Computed values

compound	system	theory	net Bader charge on Sc in the ground state [e]
4H-SiC	defect pair of a Sc-for-Si substitution and O in an interstitial position, 4H polytype, charge -3, on the Si site with 4 C at 1.88 to 1.89 Å, atom: Sc with 1 O at 1.98 Å and 4 C at 2.15 to 2.23 Å, part of the defect	DFT (r2SCAN)	1.75